Computed values

Crystal & Symmetry & Functional & Result & measured \\
\hline
MgZnSe2 & R3m & PET-OMAD-S+D3(BJ) (machine-learned potential) & shear modulus (Hill average) 18.49 GPa; Young's modulus (Hill average) 50.07 GPa; elastic constant C11 87.37 GPa; elastic constant C12 43.87 GPa; elastic constant C13 38.90 GPa; elastic constant C33 97.67 GPa & - \\
Zr2Ti2CoPt & C2/m & EAM (force field) & shear modulus (Hill average) 47.16 GPa; Young's modulus (Hill average) 127.2 GPa & - \\
AuInSn₂ & P3̄m1 & PET-OMAD-S (machine-learned potential) & shear modulus (Hill average) 11.21 GPa; Young's modulus (Hill average) 31.16 GPa; elastic constant C11 68.02 GPa; elastic constant C12 44.69 GPa; elastic constant C13 38.11 GPa; elastic constant C33 54.36 GPa & - \\
SrAl₂TiO₆ & P4/mmm & CHGNet 0.3.0 (machine-learned potential) & shear modulus (Hill average) 95.26 GPa; Young's modulus (Hill average) 247.5 GPa; elastic constant C11 350.7 GPa; elastic constant C12 122.5 GPa; elastic constant C13 128.9 GPa; elastic constant C33 389.0 GPa & - \\
B₄AlNAs₄ & R3m & SevenNet-0 (machine-learned potential) & shear modulus (Hill average) 57.81 GPa; Young's modulus (Hill average) 151.4 GPa; elastic constant C11 233.8 GPa; elastic constant C12 97.23 GPa; elastic constant C13 78.77 GPa; elastic constant C33 218.7 GPa & - \\
Fe₂Co₃Ni₃ & P4̄m2 & MACE-MPA-0 (machine-learned potential) & shear modulus (Hill average) 87.09 GPa; Young's modulus (Hill average) 225.0 GPa; elastic constant C11 241.5 GPa; elastic constant C12 137.1 GPa; elastic constant C13 151.5 GPa; elastic constant C33 259.5 GPa & - \\
calcium boride & Pm3̄m & MACE-MPA-0 (machine-learned potential) & shear modulus (Hill average) 56.53 GPa; Young's modulus (Hill average) 150.5 GPa; elastic constant C11 342.8 GPa; elastic constant C12 51.49 GPa; elastic constant C44 26.24 GPa; Poisson's ratio (Hill average) 0.331 & Young's modulus = 452 GPa (CaB6 type) \\
SnSi₄Ge₅ & I4̄m2 & DFT-PBE & shear modulus (Hill average) 48.67 GPa; Young's modulus (Hill average) 117.4 GPa; elastic constant C11 138.9 GPa; elastic constant C12 18.79 GPa; elastic constant C13 42.05 GPa & - \\